Relaxed structures from a DFT study of interstitial H near the interface of GeO2 on Ge(111)

They can include metastable forms and reference structures, such as a clean host or a free molecule. Learned potentials proposed many of the starting structures, and made any amorphous part.

A periodic cell (Ge119H5O64, charge -1), relaxed in r2SCAN:
188
Lattice="12.0419 0 0 -2.007 10.4286 0 0.332 0.7601 27.855" pbc="T T T"
Ge 6.171 3.705 0.775
Ge 4.097 7.244 0.836
Ge 4.181 0.255 0.856
Ge 2.091 3.628 0.941
Ge 11.902 0.312 0.984
Ge -0.024 7.156 0.955
Ge 10.08 3.758 1.131
Ge 8.119 0.241 1.164
Ge 8.17 7.289 1.203
Ge 0.008 9.564 1.471
Ge 2.086 6.033 1.569
Ge 6.085 6.049 1.589
Ge 4.147 2.56 1.673
Ge 0.057 2.59 1.824
Ge 8.071 2.585 1.834
Ge 4.069 9.476 1.799
Ge 10.097 6.04 1.975
Ge 8.066 9.542 2.047
Ge 0.065 9.537 4.041
Ge 4.126 2.563 4.145
Ge 2.081 6.032 4.071
Ge 6.096 6.027 4.096
Ge 4.096 9.505 4.237
Ge 0.089 2.571 4.256
Ge 8.084 2.589 4.273
Ge 10.116 6.028 4.38
Ge 8.105 9.522 4.432
Ge 4.079 4.886 4.946
Ge 2.105 1.395 4.986
Ge 6.087 1.398 5.048
Ge 2.046 8.346 4.953
Ge 10.102 1.446 5.09
Ge 0.123 4.883 5.057
Ge 8.05 4.902 5.084
Ge 6.068 8.304 5.064
Ge 10.154 8.374 5.095
Ge 4.081 4.872 7.411
Ge 2.068 8.339 7.442
Ge 2.104 1.392 7.463
Ge 6.103 1.405 7.492
Ge 10.108 1.435 7.519
Ge 0.12 4.869 7.498
Ge 8.064 4.895 7.533
Ge 6.077 8.314 7.512
Ge 10.134 8.357 7.551
Ge 4.101 0.23 8.277
Ge 12.112 0.265 8.306
Ge 2.116 3.705 8.322
Ge 6.042 3.722 8.316
Ge 10.107 3.763 8.289
Ge 0.091 7.169 8.33
Ge 4.055 7.156 8.303
Ge 6.099 10.649 8.281
Ge 8.087 7.203 8.372
Ge 10.106 3.768 10.723
Ge 6.119 10.649 10.723
Ge 2.127 10.656 10.725
Ge 2.134 3.712 10.799
Ge 6.032 3.712 10.773
Ge 0.095 7.15 10.774
Ge 4.071 7.133 10.769
Ge 8.073 7.193 10.85
Ge 10.107 10.7 10.752
Ge 8.078 2.567 11.426
Ge 0.091 9.504 11.428
Ge 0.068 2.615 11.523
Ge 4.12 9.456 11.518
Ge 10.101 6.056 11.635
Ge 8.111 9.531 11.64
Ge 4.084 2.486 11.709
Ge 2.078 6.014 11.709
Ge 6.043 5.997 11.696
Ge 8.082 2.589 13.823
Ge 0.094 9.474 13.818
Ge 0.061 2.632 13.955
Ge 4.17 9.425 13.952
Ge 10.068 6.029 14.1
Ge 8.127 9.535 14.125
Ge 4.073 2.414 14.236
Ge 6.016 5.923 14.203
Ge 2.015 6.043 14.217
Ge 1.911 1.275 14.74
Ge 6.237 1.282 14.739
Ge 10.063 1.511 14.675
Ge 8.081 4.802 14.804
Ge 10.192 8.385 14.775
Ge 2.088 8.465 14.762
Ge 6.156 8.28 14.877
Ge 3.937 4.721 15.034
Ge -0.021 4.873 14.975
O 6.957 0.817 16.31
O 9.924 2.122 16.349
H 8.245 4.612 16.305
O 1.257 1.053 16.399
O 10.632 8.564 16.512
O 2.062 9.025 16.475
O 6.474 8.27 16.647
O 3.749 4.269 16.745
O 4.014 7.18 17.197
O 1.347 6.569 17.312
Ge -1.287 10.097 17.345
Ge 0.223 5.23 17.427
O 6.273 5.578 17.634
Ge 2.458 7.832 17.707
Ge 5.654 7.212 17.781
Ge 10.178 1.464 17.938
O 9.116 10.42 17.887
Ge 6.993 1.246 17.992
O 6.294 2.846 18.085
Ge 2.955 3.813 18.219
O 1.22 3.987 18.196
O 10.951 5.857 18.408
O 3.265 2.117 18.49
O -0.11 9.948 18.621
O 8.609 1.191 18.651
O 4.044 10.444 18.748
O 11.087 2.69 18.782
Ge 6.829 4.357 18.763
O 8.572 4.393 18.811
O 8.556 7.177 19.332
Ge 9.541 5.726 19.422
O 5.81 7.76 19.415
O 2.455 8.301 19.362
Ge 2.539 0.893 19.523
O 3.607 4.822 19.492
Ge 3.195 9.729 20.101
Ge 7.312 7.938 20.322
Ge 11.832 2.516 20.367
O 6.242 4.469 20.402
O 7.652 9.643 20.351
O 1.195 1.492 20.451
O 1.831 10.761 20.532
Ge 4.573 4.626 20.935
O 0.314 4.042 21.003
O 9.936 5.479 21.088
O 10.493 1.87 21.286
O 4.221 9.292 21.404
O 0.398 6.74 21.685
Ge 7.888 10.714 21.706
O 4.066 3.239 21.87
Ge -0.563 5.276 21.904
O 4.469 6.061 21.887
O 7.144 7.18 21.882
O 0.204 9.491 22.643
O 9.223 9.971 22.561
O 6.398 10.91 22.579
Ge 5.719 6.814 22.86
Ge 0.843 7.877 22.936
H 2.708 10.452 22.902
Ge 3.715 9.282 23.197
H 11.227 4.877 23.335
O 2.521 7.905 23.305
O 2.192 1.821 23.39
Ge 3.522 2.948 23.502
H 6.566 11.04 23.525
O 5.126 8.206 23.659
O 6.232 5.537 24.028
Ge 0.155 10.607 23.992
O 2.886 4.434 24.206
O -0.128 7.387 24.332
Ge 9.236 9.821 24.277
O 8.82 8.158 24.541
O 4.788 2.367 24.559
O 4.151 10.171 24.804
O -1.296 10.344 24.925
O 8.006 10.884 24.938
O 1.341 10.386 25.258
Ge 4.905 0.783 25.363
O 9.898 3.107 25.757
Ge 2.96 5.057 25.828
Ge 6.141 5.557 25.773
Ge 0.412 6.725 25.826
O -0.142 5.067 25.947
O 9.23 5.801 25.873
O 2.139 6.59 25.98
Ge 8.509 7.374 26.042
Ge 10.098 1.473 26.347
O 6.806 7.087 26.321
O 4.52 5.562 26.399
Ge 10.314 4.607 26.572
O 6.848 4.332 26.853
O 2.379 3.944 27.05
O 5.11 1.189 27.051
O -0.175 7.759 27.094
O 11.64 1.367 27.174
H 4.409 8.198 27.179
O 8.696 0.963 27.254
O 8.957 8.423 27.354

A periodic cell (Ge119H5O64, charge -1), relaxed in r2SCAN:
188
Lattice="12.0419 0 0 -2.007 10.4286 0 0.332 0.7601 27.855" pbc="T T T"
Ge 4.225 0.204 0.782
Ge 6.203 3.692 0.807
Ge 2.114 3.619 0.922
Ge 4.118 7.226 0.874
Ge 11.933 0.295 1.001
Ge -0.002 7.147 0.975
Ge 10.113 3.746 1.145
Ge 8.152 0.236 1.187
Ge 8.188 7.275 1.228
Ge 0.042 9.553 1.484
Ge 4.171 2.525 1.627
Ge 2.102 6.016 1.599
Ge 6.105 6.035 1.627
Ge 0.088 2.577 1.837
Ge 4.097 9.473 1.81
Ge 8.101 2.578 1.865
Ge 10.118 6.029 1.993
Ge 8.094 9.531 2.071
Ge 4.134 2.545 4.128
Ge 2.087 6.026 4.104
Ge 6.106 6.026 4.131
Ge 0.082 9.538 4.064
Ge 0.101 2.57 4.276
Ge 8.098 2.592 4.302
Ge 4.101 9.513 4.253
Ge 10.125 6.027 4.402
Ge 8.114 9.523 4.457
Ge 2.118 1.395 5.006
Ge 4.088 4.872 4.961
Ge 2.058 8.346 4.979
Ge 6.093 1.405 5.068
Ge 10.112 1.448 5.12
Ge 0.125 4.88 5.091
Ge 8.058 4.905 5.117
Ge 6.071 8.311 5.089
Ge 10.164 8.375 5.116
Ge 4.081 4.881 7.439
Ge 2.106 1.406 7.489
Ge 6.097 1.426 7.52
Ge 0.109 4.874 7.537
Ge 6.071 8.335 7.541
Ge 2.074 8.354 7.472
Ge 10.104 1.445 7.552
Ge 8.059 4.908 7.566
Ge 10.136 8.368 7.576
Ge 4.1 0.247 8.312
Ge 8.094 0.243 8.324
Ge 12.113 0.277 8.329
Ge 10.09 3.769 8.335
Ge 4.056 7.169 8.342
Ge 2.114 3.721 8.351
Ge 6.038 3.74 8.366
Ge 0.095 7.183 8.353
Ge 8.08 7.221 8.396
Ge 12.105 0.294 10.775
Ge 2.121 3.741 10.827
Ge 6.018 3.747 10.834
Ge 10.066 3.776 10.776
Ge 0.097 7.177 10.795
Ge 4.067 7.167 10.82
Ge 2.117 10.689 10.765
Ge 6.088 10.68 10.777
Ge 8.054 7.221 10.874
Ge 0.052 2.641 11.537
Ge 8.036 2.583 11.539
Ge 0.083 9.529 11.458
Ge 10.094 6.087 11.628
Ge 4.092 9.488 11.595
Ge 2.073 6.04 11.746
Ge 8.094 9.562 11.656
Ge 4.061 2.523 11.755
Ge 6.034 6.035 11.771
Ge 0.089 9.509 13.849
Ge 8.016 2.612 13.959
Ge 0.034 2.667 13.962
Ge 4.125 9.519 14.041
Ge 10.049 6.08 14.076
Ge 8.111 9.58 14.134
Ge 4.04 2.466 14.281
Ge 6.016 5.991 14.303
Ge 2.013 6.074 14.26
Ge 10.045 1.552 14.695
Ge 1.88 1.314 14.758
Ge 8.093 4.861 14.849
Ge 10.171 8.425 14.773
Ge 2.059 8.486 14.84
Ge 6.148 1.346 14.948
Ge 6.122 8.381 14.922
Ge -0.05 4.92 14.956
Ge 3.937 4.768 15.101
H 8.396 4.737 16.331
O 1.228 1.063 16.41
O 9.994 2.161 16.366
O 6.467 0.718 16.547
O 10.572 8.579 16.521
O 1.876 8.932 16.572
O 6.429 8.516 16.689
O 3.799 4.349 16.831
O 4.012 7.273 17.27
Ge 0.2 5.206 17.411
O 1.524 6.356 17.418
Ge -1.349 10.118 17.352
O 6.61 3.065 17.459
O 6.361 5.84 17.487
Ge 5.656 7.415 17.806
Ge 2.422 7.792 17.799
O 9.075 10.446 17.927
Ge 10.054 1.448 17.953
O 1.122 3.831 18.071
Ge 6.743 1.326 18.232
Ge 2.863 3.839 18.203
Ge 6.837 4.449 18.445
O 3.28 2.158 18.495
O 11.036 5.9 18.477
O 8.493 1.105 18.57
O -0.153 9.97 18.617
O 4.124 10.024 18.712
O 8.564 4.531 18.76
O 10.927 2.68 18.857
Ge 9.568 5.785 19.41
O 8.708 7.317 19.354
Ge 2.51 0.923 19.483
O 5.868 7.719 19.506
O 2.301 8.19 19.488
H 6.167 1.866 19.55
O 3.351 4.827 19.577
Ge 3.106 9.672 20.047
O 6.136 4.418 20.072
Ge 7.403 7.962 20.32
O 1.172 1.518 20.429
Ge 11.79 2.519 20.364
O 7.636 9.683 20.366
O 1.808 10.783 20.487
Ge 4.565 4.592 20.8
O 0.303 4.049 20.978
O 9.922 5.492 21.089
O 10.538 1.891 21.426
O 4.02 9.47 21.527
O 0.399 6.73 21.689
Ge 7.896 10.729 21.723
O 4.162 3.232 21.847
O 4.616 5.988 21.845
Ge -0.581 5.262 21.887
O 7.287 7.154 21.882
O 0.24 9.518 22.569
O 9.205 9.914 22.566
O 6.402 10.829 22.611
Ge 5.913 6.623 22.824
Ge 0.79 7.889 22.911
Ge 3.877 8.961 23.177
O 2.187 1.844 23.315
H 11.232 4.881 23.328
O 2.477 7.918 23.325
Ge 3.508 2.986 23.436
H 8.566 0.689 23.521
O 5.23 7.976 23.686
Ge 0.082 10.636 23.907
O 6.393 5.396 24.026
O 2.861 4.458 24.15
O -0.131 7.456 24.347
Ge 9.196 9.798 24.28
O 3.977 10.275 24.346
O 4.707 2.388 24.581
O 8.84 8.128 24.565
O -1.33 10.378 24.879
O 7.983 10.859 24.967
O 1.296 10.34 25.136
Ge 4.819 0.764 25.262
O 9.961 3.094 25.759
Ge 2.962 5.059 25.784
Ge 6.194 5.489 25.77
Ge 0.428 6.752 25.823
O -0.126 5.094 25.92
O 9.233 5.769 25.903
O 2.16 6.605 25.93
Ge 8.521 7.345 26.066
O 4.545 5.54 26.3
O 6.813 7.045 26.297
Ge 10.126 1.462 26.367
Ge 10.355 4.596 26.583
O 6.86 4.282 26.878
O 5.202 0.891 26.951
O 2.388 3.958 27.017
O -0.142 7.773 27.104
O 11.67 1.324 27.183
H 4.433 8.148 27.213
O 8.711 0.986 27.271
O 8.951 8.407 27.369

A periodic cell (Ge119H5O64, charge -1), relaxed in r2SCAN:
188
Lattice="12.0419 0 0 -2.007 10.4286 0 0.332 0.7601 27.855" pbc="T T T"
Ge 4.241 0.158 0.837
Ge 6.232 3.691 0.798
Ge 2.141 3.617 0.941
Ge 4.149 7.225 0.866
Ge 11.947 0.295 0.972
Ge 0.026 7.14 0.968
Ge 10.134 3.75 1.123
Ge 8.172 0.232 1.167
Ge 8.22 7.277 1.2
Ge 0.049 9.541 1.492
Ge 4.202 2.508 1.609
Ge 2.135 6.016 1.588
Ge 6.139 6.034 1.606
Ge 0.105 2.574 1.817
Ge 8.131 2.572 1.848
Ge 4.135 9.455 1.835
Ge 10.143 6.026 1.978
Ge 8.115 9.529 2.046
Ge 4.167 2.52 4.107
Ge 2.121 6.013 4.083
Ge 6.14 6.008 4.108
Ge 0.101 9.519 4.057
Ge 0.126 2.552 4.252
Ge 8.13 2.574 4.286
Ge 4.144 9.487 4.266
Ge 10.154 6.014 4.384
Ge 8.143 9.509 4.432
Ge 4.121 4.85 4.93
Ge 2.142 1.379 4.985
Ge 2.085 8.326 4.962
Ge 6.127 1.385 5.053
Ge 10.144 1.43 5.101
Ge 0.158 4.864 5.06
Ge 8.091 4.887 5.096
Ge 6.115 8.283 5.08
Ge 10.185 8.359 5.1
Ge 4.113 4.851 7.402
Ge 2.097 8.322 7.448
Ge 2.129 1.38 7.466
Ge 6.13 1.396 7.499
Ge 10.142 1.424 7.53
Ge 0.147 4.855 7.501
Ge 8.095 4.885 7.544
Ge 6.115 8.302 7.525
Ge 10.156 8.349 7.555
Ge 0.097 0.251 8.326
Ge 2.146 3.694 8.322
Ge 6.072 3.713 8.325
Ge 10.134 3.753 8.299
Ge 4.089 7.139 8.297
Ge 0.109 7.16 8.323
Ge 2.118 10.643 8.273
Ge 6.129 10.641 8.287
Ge 8.119 7.191 8.396
Ge 10.126 3.764 10.733
Ge 2.135 10.641 10.716
Ge 6.14 10.648 10.73
Ge 2.158 3.709 10.797
Ge 6.055 3.709 10.782
Ge 0.09 7.148 10.762
Ge 4.1 7.13 10.766
Ge 10.121 10.69 10.779
Ge 8.098 7.183 10.878
Ge 8.098 2.565 11.44
Ge 0.106 9.491 11.448
Ge 0.09 2.616 11.526
Ge 4.135 9.459 11.506
Ge 4.106 2.468 11.695
Ge 2.082 6.032 11.661
Ge 6.064 5.992 11.72
Ge 10.123 6.04 11.672
Ge 8.115 9.523 11.675
Ge 8.107 2.593 13.838
Ge 0.101 9.456 13.845
Ge 4.184 9.443 13.937
Ge 0.096 2.649 13.956
Ge 10.12 5.997 14.148
Ge 2.048 6.07 14.143
Ge 4.097 2.385 14.214
Ge 6.064 5.92 14.235
Ge 8.118 9.529 14.171
Ge 1.915 1.264 14.741
Ge 10.097 1.525 14.68
Ge 6.263 1.29 14.76
Ge 10.185 8.363 14.784
Ge 2.121 8.481 14.77
Ge 3.934 4.715 14.912
Ge 8.119 4.79 14.859
Ge 6.116 8.278 14.917
Ge 0.073 4.877 15.014
O 1.137 1.016 16.343
O 9.941 2.178 16.337
O 6.929 0.872 16.361
H 8.229 4.591 16.364
O 3.22 4.235 16.473
O 10.536 8.547 16.533
O 2.187 9.083 16.475
O 6.188 8.304 16.704
Ge -1.378 10.087 17.34
O 0.95 6.913 17.406
O 3.794 6.985 17.396
Ge 0.214 5.314 17.474
O 6.225 5.586 17.61
Ge 5.484 7.15 17.83
Ge 2.331 7.888 17.76
Ge 10.162 1.533 17.933
O 9.039 10.45 17.892
Ge 6.969 1.315 18.044
Ge 2.947 3.857 18.144
O 6.12 2.819 18.194
O 10.689 5.656 18.175
O 2.949 2.111 18.287
O 1.307 4.388 18.511
O -0.209 9.955 18.631
O 8.601 1.297 18.663
O 11.157 2.723 18.753
O 4.146 10.438 18.849
O 8.298 4.345 18.88
Ge 6.503 4.385 18.909
O 4.189 4.539 19.13
O 8.498 7.174 19.218
Ge 9.369 5.643 19.313
O 2.365 8.421 19.414
Ge 2.402 0.953 19.468
O 5.713 7.71 19.464
Ge 3.079 9.875 20.092
Ge 7.28 7.886 20.253
O 7.574 9.604 20.273
Ge 11.757 2.53 20.397
O 1.125 1.513 20.507
O 1.768 10.971 20.458
O 6.122 4.641 20.582
Ge 4.313 4.632 21.037
O 9.885 5.534 20.969
H 2.774 4.653 21.114
O 10.374 1.837 21.209
O 0.194 3.999 21.168
O 3.978 9.57 21.538
Ge 7.826 10.662 21.621
O 0.372 6.732 21.681
Ge 11.345 5.324 21.894
O 7.263 7.224 21.875
O 4.513 6.152 21.978
O 4.569 3.214 22.171
O 0.272 9.516 22.549
O 9.178 9.957 22.493
O 6.358 10.783 22.544
Ge 5.904 6.672 22.84
Ge 0.815 7.884 22.901
Ge 3.896 8.987 23.182
O 2.292 1.826 23.332
H 10.988 5.064 23.334
O 2.501 7.932 23.312
H 8.535 0.683 23.438
Ge 3.617 2.959 23.572
O 5.292 8.084 23.706
Ge 0.114 10.624 23.903
O 6.44 5.472 24.055
O 2.877 4.433 24.208
Ge 9.176 9.834 24.21
O -0.099 7.46 24.343
O 3.939 10.331 24.32
O 8.818 8.167 24.53
O -1.347 10.398 24.809
O 4.627 2.379 24.904
O 7.979 10.902 24.915
O 1.275 10.262 25.169
Ge 4.792 0.694 25.354
O 9.968 3.115 25.752
Ge 2.995 5.068 25.814
Ge 6.219 5.524 25.787
Ge 0.463 6.758 25.818
O -0.096 5.101 25.914
O 9.279 5.812 25.866
O 2.193 6.619 25.953
Ge 8.546 7.379 26.039
Ge 10.136 1.474 26.337
O 4.576 5.554 26.347
O 6.851 7.067 26.346
Ge 10.374 4.621 26.561
O 6.905 4.304 26.877
O 2.398 3.976 27.045
O 3.214 11.073 27.037
O -0.121 7.771 27.102
O 11.68 1.321 27.155
H 4.466 8.164 27.209
O 8.73 0.981 27.251
O 8.999 8.425 27.35

A periodic cell (Ge119H5O64, charge +1), relaxed in r2SCAN:
188
Lattice="12.0419 0 0 -2.007 10.4286 0 0.332 0.7601 27.855" pbc="T T T"
Ge 4.126 0.19 0.834
Ge 6.178 3.71 0.819
Ge 2.081 3.679 0.906
Ge 4.125 7.263 0.859
Ge 0.021 7.201 0.997
Ge 11.978 0.325 1.07
Ge 10.065 3.752 1.097
Ge 8.211 7.237 1.16
Ge 8.159 0.366 1.285
Ge 4.13 2.545 1.585
Ge 2.113 6.064 1.611
Ge 6.103 6.057 1.612
Ge 0.021 9.562 1.626
Ge 0.063 2.627 1.831
Ge 4.099 9.524 1.751
Ge 8.066 2.671 1.982
Ge 10.139 6.029 1.964
Ge 8.092 9.518 1.99
Ge 4.126 2.561 4.096
Ge 2.1 6.052 4.107
Ge 6.116 6.052 4.118
Ge 0.075 9.553 4.141
Ge 4.105 9.544 4.211
Ge 0.093 2.605 4.268
Ge 8.093 2.665 4.388
Ge 10.147 6.047 4.382
Ge 8.109 9.527 4.394
Ge 4.099 4.883 4.933
Ge 2.111 1.429 5
Ge 2.076 8.37 4.977
Ge 6.084 1.427 5.051
Ge 10.112 1.455 5.09
Ge 0.138 4.905 5.087
Ge 8.073 4.971 5.143
Ge 6.069 8.337 5.056
Ge 10.146 8.388 5.114
Ge 4.094 4.876 7.409
Ge 2.11 1.418 7.476
Ge 6.096 1.425 7.5
Ge 10.117 1.441 7.524
Ge 0.123 4.885 7.526
Ge 6.082 8.34 7.511
Ge 2.086 8.357 7.46
Ge 8.075 4.937 7.581
Ge 10.131 8.375 7.57
Ge 4.102 0.249 8.29
Ge 8.103 0.244 8.285
Ge 12.122 0.284 8.316
Ge 2.125 3.725 8.332
Ge 6.053 3.741 8.332
Ge 10.108 3.77 8.304
Ge 0.097 7.191 8.331
Ge 4.07 7.163 8.293
Ge 8.085 7.24 8.403
Ge 10.097 3.77 10.744
Ge 2.121 10.671 10.739
Ge 6.108 10.664 10.735
Ge 2.133 3.726 10.806
Ge 6.037 3.729 10.796
Ge 4.085 7.138 10.759
Ge 0.096 7.169 10.774
Ge 10.114 10.72 10.764
Ge 8.071 7.22 10.874
Ge 0.09 9.516 11.444
Ge 0.068 2.633 11.538
Ge 8.069 2.571 11.47
Ge 4.108 9.454 11.511
Ge 10.104 6.069 11.625
Ge 8.111 9.562 11.637
Ge 4.081 2.506 11.713
Ge 2.086 6.033 11.685
Ge 6.048 6.016 11.716
Ge 0.096 9.472 13.838
Ge 8.073 2.593 13.882
Ge 4.159 9.402 13.947
Ge 0.076 2.665 13.976
Ge 10.068 6.047 14.086
Ge 8.135 9.571 14.115
Ge 4.065 2.417 14.238
Ge 6.029 5.949 14.228
Ge 2.062 6.045 14.185
Ge 1.909 1.277 14.75
Ge 6.198 1.253 14.716
Ge 10.082 1.543 14.694
Ge 8.091 4.824 14.822
Ge 2.078 8.443 14.794
Ge 10.176 8.394 14.771
Ge 0.011 4.936 14.949
Ge 6.173 8.319 14.879
Ge 3.964 4.722 15.048
O 6.692 0.593 16.348
H 8.282 4.671 16.325
O 1.259 1.039 16.42
O 9.926 2.169 16.394
O 10.558 8.544 16.537
O 1.906 8.88 16.551
O 6.535 8.393 16.656
O 3.755 4.376 16.798
O 4.09 7.339 17.273
Ge -1.291 10.077 17.338
Ge 0.268 5.199 17.415
O 6.338 2.941 17.735
O 6.294 5.723 17.657
O 1.539 6.359 17.791
Ge 5.737 7.373 17.819
Ge 2.483 7.792 17.792
Ge 6.917 1.307 17.888
Ge 10.188 1.493 17.953
O 9.153 10.482 17.975
O 1.134 3.772 18.065
Ge 2.884 3.778 18.169
O 10.978 5.729 18.433
O 3.322 2.095 18.46
O 8.553 1.13 18.582
Ge 6.795 4.372 18.622
O -0.099 9.915 18.612
O 8.53 4.267 18.723
O 10.843 2.692 19.042
O 4.109 10.849 19.136
O 8.605 6.989 19.326
Ge 9.56 5.513 19.391
O 2.613 8.391 19.428
Ge 2.508 0.903 19.454
O 3.415 4.739 19.541
O 5.974 7.972 19.455
H 8.195 0.976 20.064
O 6.163 4.307 20.248
Ge 3.099 9.887 20.152
O 1.184 1.511 20.372
Ge 7.487 7.827 20.352
Ge 11.842 2.52 20.468
O 8.214 9.425 20.503
O 1.688 10.78 20.615
Ge 4.528 4.53 20.852
O 8.151 0.864 21.081
O 0.314 4.034 21.125
O 9.822 5.154 21.069
H 5.369 10.687 21.334
O 10.789 1.683 21.62
O 0.025 6.785 21.629
O 4.112 9.724 21.601
Ge 7.812 10.702 21.598
O 4.535 6.02 21.751
O 4.157 3.199 21.912
O 7.187 7.12 21.923
Ge 11.335 5.215 21.958
O -0.198 9.55 22.422
Ge 5.774 6.602 22.831
Ge 0.499 7.985 22.79
O 2.242 8.038 22.757
O 1.989 1.962 23.126
O 7.449 10.074 23.14
Ge 3.663 8.943 23.158
Ge 3.355 2.998 23.447
H 11.123 4.893 23.413
O 5.008 7.952 23.646
Ge -0.347 10.771 23.674
O 6.231 5.362 24
O 2.818 4.52 24.119
O 10.033 10.844 24.152
O -0.189 7.569 24.336
Ge 8.642 9.838 24.403
O 3.537 10.136 24.404
O 8.951 8.139 24.492
O 4.431 2.289 24.636
O 0.755 10.383 24.988
Ge 2.344 11.082 25.273
O 10.315 3.062 25.608
Ge 2.922 5.154 25.749
O 9.218 5.642 25.665
O 2.196 6.745 25.698
Ge 6.153 5.499 25.766
Ge 0.462 6.925 25.81
O 7.801 10.492 25.75
Ge 8.579 7.238 25.943
O -0.099 5.287 25.999
O 6.846 7.067 26.134
O 4.511 5.579 26.306
Ge 10.247 1.563 26.522
Ge 10.388 4.597 26.495
O 6.847 4.326 26.88
O 2.764 11.067 26.94
O 2.302 4.093 26.985
O 0.063 8.03 27.078
O 11.846 1.319 27.204
H 4.44 8.15 27.194
O 9.12 8.148 27.309
O 8.808 1.731 27.483

A periodic cell (Ge119H5O64, charge +1), relaxed in r2SCAN:
188
Lattice="12.0419 0 0 -2.007 10.4286 0 0.332 0.7601 27.855" pbc="T T T"
Ge 4.133 0.202 0.841
Ge 6.197 3.731 0.821
Ge 2.101 3.691 0.905
Ge 4.135 7.277 0.864
Ge 11.969 0.329 1.046
Ge 0.031 7.209 0.997
Ge 10.081 3.767 1.105
Ge 8.217 7.264 1.174
Ge 8.164 0.368 1.279
Ge 4.149 2.559 1.588
Ge 2.124 6.075 1.612
Ge 6.114 6.074 1.621
Ge 0.02 9.574 1.615
Ge 0.079 2.631 1.816
Ge 4.104 9.535 1.762
Ge 8.081 2.675 1.972
Ge 10.145 6.045 1.964
Ge 8.096 9.537 2.011
Ge 4.139 2.569 4.1
Ge 2.11 6.059 4.107
Ge 6.126 6.061 4.124
Ge 0.081 9.562 4.136
Ge 4.112 9.551 4.219
Ge 0.106 2.607 4.258
Ge 8.105 2.668 4.38
Ge 10.156 6.056 4.382
Ge 8.118 9.539 4.41
Ge 4.11 4.893 4.936
Ge 2.123 1.436 5.001
Ge 2.081 8.377 4.978
Ge 6.098 1.435 5.053
Ge 10.125 1.466 5.095
Ge 0.148 4.909 5.079
Ge 8.084 4.975 5.139
Ge 6.077 8.344 5.062
Ge 10.156 8.395 5.117
Ge 4.104 4.885 7.41
Ge 2.121 1.424 7.479
Ge 6.11 1.431 7.502
Ge 10.128 1.449 7.529
Ge 0.136 4.888 7.519
Ge 6.09 8.345 7.516
Ge 2.093 8.362 7.461
Ge 8.087 4.942 7.578
Ge 10.141 8.379 7.572
Ge 8.114 0.247 8.29
Ge 0.089 0.288 8.318
Ge 4.115 0.255 8.29
Ge 2.137 3.732 8.332
Ge 6.064 3.748 8.328
Ge 10.122 3.779 8.302
Ge 0.107 7.193 8.331
Ge 4.076 7.171 8.302
Ge 8.094 7.244 8.403
Ge 10.114 3.776 10.74
Ge 2.136 10.675 10.738
Ge 6.12 10.665 10.741
Ge 2.15 3.732 10.806
Ge 6.051 3.735 10.789
Ge 4.089 7.145 10.771
Ge 0.105 7.17 10.775
Ge 10.121 10.72 10.766
Ge 8.078 7.223 10.876
Ge 0.103 9.519 11.435
Ge 0.086 2.635 11.529
Ge 8.085 2.578 11.456
Ge 4.119 9.461 11.53
Ge 10.112 6.073 11.626
Ge 4.1 2.51 11.709
Ge 2.091 6.034 11.699
Ge 6.054 6.018 11.715
Ge 8.12 9.561 11.652
Ge 0.105 9.48 13.825
Ge 8.092 2.599 13.861
Ge 0.092 2.655 13.962
Ge 4.165 9.418 13.973
Ge 10.07 6.049 14.086
Ge 8.141 9.567 14.137
Ge 4.09 2.426 14.232
Ge 6.027 5.947 14.226
Ge 2.05 6.048 14.206
Ge 1.939 1.285 14.736
Ge 6.232 1.275 14.737
Ge 10.096 1.545 14.682
Ge 8.092 4.824 14.814
Ge 10.195 8.396 14.771
Ge 2.078 8.453 14.8
Ge 6.173 8.311 14.894
Ge -0.003 4.916 14.952
Ge 3.956 4.723 15.052
O 6.817 0.675 16.344
H 8.279 4.652 16.315
O 1.346 1.045 16.423
O 9.999 2.192 16.368
O 10.624 8.55 16.526
O 1.899 8.894 16.559
O 6.503 8.333 16.68
O 3.744 4.303 16.787
O 4.034 7.28 17.235
Ge -1.245 10.088 17.325
Ge 0.216 5.172 17.424
O 6.248 5.629 17.601
O 1.51 6.332 17.708
Ge 5.676 7.275 17.789
Ge 2.445 7.764 17.775
Ge 10.207 1.482 17.927
O 9.195 10.482 17.931
Ge 7.009 1.252 17.955
O 6.289 2.843 17.955
O 1.121 3.788 18.11
Ge 2.867 3.813 18.194
O 10.971 5.776 18.465
O 8.627 1.113 18.588
O 3.283 2.146 18.576
O -0.085 9.938 18.633
O 8.525 4.327 18.715
Ge 6.788 4.353 18.653
O 10.892 2.705 18.976
O 4.136 10.558 18.965
Ge 9.529 5.586 19.397
O 8.609 7.087 19.353
O 2.519 8.309 19.446
Ge 2.451 0.93 19.512
O 3.443 4.813 19.529
O 5.843 7.755 19.463
Ge 3.037 9.84 20.052
O 6.193 4.428 20.299
Ge 7.381 7.859 20.314
O 7.805 9.559 20.309
O 1.091 1.441 20.449
Ge 11.762 2.495 20.472
O 1.709 10.795 20.605
Ge 4.535 4.598 20.856
O 9.786 5.187 21.071
O 0.26 3.992 21.156
O 7.843 0.945 21.426
O 10.586 1.729 21.55
Ge 7.534 10.786 21.5
O 0.029 6.758 21.632
O 4.036 9.679 21.594
H 4.8 10.414 21.588
H 7.718 1.804 21.849
O 4.505 6.051 21.815
O 4.21 3.236 21.901
O 7.183 7.146 21.904
Ge 11.298 5.201 21.961
O -0.151 9.54 22.411
O 2.249 7.999 22.748
Ge 5.8 6.617 22.837
Ge 0.494 7.959 22.79
O 7.557 9.916 22.982
O 2.068 1.963 23.082
Ge 3.635 8.885 23.237
Ge 3.406 3.02 23.433
H 11.07 4.904 23.419
Ge -0.308 10.786 23.64
O 5.036 7.971 23.668
O 6.279 5.38 24
O 2.852 4.527 24.119
O 10.074 10.904 24.096
O -0.171 7.562 24.343
Ge 8.687 9.878 24.293
O 3.54 10.16 24.386
O 9.047 8.196 24.512
O 4.483 2.304 24.621
O 0.773 10.403 24.978
Ge 2.351 11.11 25.281
O 10.286 3.097 25.622
O 7.773 10.585 25.57
Ge 2.964 5.171 25.746
O 9.257 5.71 25.701
O 2.218 6.755 25.684
Ge 6.199 5.542 25.767
Ge 0.481 6.915 25.815
O -0.069 5.275 26.009
Ge 8.619 7.313 25.95
O 6.882 7.118 26.106
O 4.549 5.627 26.286
Ge 10.225 1.565 26.483
Ge 10.401 4.624 26.513
O 6.88 4.364 26.881
O 2.781 11.083 26.941
O 2.355 4.105 26.98
O 0.07 8.021 27.076
O 11.812 1.286 27.181
H 4.456 8.168 27.199
O 9.104 8.241 27.325
O 8.783 1.66 27.452
